{"formula": "CrAgTeF2", "sg": "P4/mmm", "case": "++− spin pattern", "xc": "HSE06", "theoretical electronic band gap [eV]": 0.00}
{"formula": "L12 Cu3Pd", "sg": "Pm-3m", "xc": "r2SCAN+SOC", "theoretical electronic band gap [eV]": 0.00, "measured": "Cu3Pd (Fm-3m): band gap = 0 eV (a metal, no gap)"}
{"formula": "AcCsTe2", "sg": "P6_3/mmc", "xc": "HSEsol", "theoretical electronic band gap [eV]": 2.48}
{"formula": "Zr4S5Se2Te", "sg": "P3m1", "case": "under 6 GPa pressure", "xc": "HSE06+D3(BJ)", "theoretical electronic band gap [eV]": 0.00}
{"formula": "WNb11", "sg": "Immm", "case": "under 20 GPa pressure", "xc": "HISS", "theoretical electronic band gap [eV]": 0.00}
{"formula": "WUB4", "sg": "Cmmm", "case": "biaxially strained by +1% in the (001) plane", "xc": "AM05+SOC", "theoretical electronic band gap [eV]": 0.00}
{"formula": "Cu4BeS5", "sg": "R3m", "case": "biaxially strained by -1% in the (11-20) plane", "xc": "PBEsol", "theoretical electronic band gap [eV]": 0.00}
{"formula": "Cs2NaNbOF5", "sg": "I4mm", "xc": "MGGAC", "theoretical electronic band gap [eV]": 0.00}
{"formula": "Mo6Nb5Ta", "sg": "Immm", "case": "+3% biaxial strain parallel to (100), zero out-of-plane strain", "xc": "r2SCAN", "theoretical electronic band gap [eV]": 0.00}
{"formula": "Ga2AgNaS4", "sg": "I-42m", "xc": "HSE06", "theoretical electronic band gap [eV]": 2.42}
{"formula": "Zn2Hg5Se3Te4", "sg": "R3m", "xc": "r2SCAN", "theoretical electronic band gap [eV]": 0.00}
{"formula": "C18H14O2Se2", "sg": "P-1", "case": "biaxially strained by +1.5% in the (010) plane", "xc": "DD-r2SCANH", "remark": "doubtful: the k-mesh, or the interpolation on it, may be too coarse", "theoretical electronic band gap [eV]": 1.37}
{"formula": "BaP2O4H4", "sg": "Ccce", "xc": "HSE06+D3(BJ)", "theoretical electronic band gap [eV]": 6.54}
{"formula": "C4H5BrClN3", "sg": "P-1", "case": "biaxially strained by +4.5% in the (001) plane", "xc": "HSE06+D3", "theoretical electronic band gap [eV]": 3.72}
{"formula": "Fe4N3", "sg": "I4/mmm", "case": "ferromagnetic (100) planes stacked antiferromagnetically", "xc": "HSE06", "theoretical electronic band gap [eV]": 0.00}
{"formula": "C16H10CdN4O2", "sg": "P-1", "xc": "vdW-DF-cx", "theoretical electronic band gap [eV]": 2.39}
{"formula": "Ga3In5Te4Se4", "sg": "P3m1", "case": "under 6 GPa pressure", "xc": "B1WC", "theoretical electronic band gap [eV]": 0.83}
{"formula": "Zn4Be3S5Se2", "sg": "R3m", "case": "+4.5% shear, axes [1-100] and [0001]", "xc": "HSE06", "theoretical electronic band gap [eV]": 3.76}
{"formula": "Y2Pt4In3", "sg": "P-3m1", "xc": "PBEsol", "remark": "doubtful: it relaxed to a cell whose proportions differ from the given one's by over 8%", "theoretical electronic band gap [eV]": 0.00}
{"formula": "ZnMgSrF6", "sg": "P312", "case": "biaxially strained by +1% in the (0001) plane", "xc": "HSE06", "theoretical electronic band gap [eV]": 7.71}
{"formula": "SnTa3", "sg": "Pm-3n", "xc": "HSE06", "theoretical electronic band gap [eV]": 0.00, "measured": "band gap = 0 eV (A15, a metal, no gap)"}
{"formula": "UO2H2", "sg": "R-3m", "xc": "HSE06+D3(BJ)", "theoretical electronic band gap [eV]": 3.74}
{"formula": "C6H5NO3", "sg": "P2_1/m", "case": "under 4 GPa pressure", "xc": "MS-PBEl", "theoretical electronic band gap [eV]": 2.63}
{"formula": "V6Ta", "sg": "I4/mmm", "case": "at the lattice parameters of TaNb6", "xc": "HSE06", "theoretical electronic band gap [eV]": 0.00}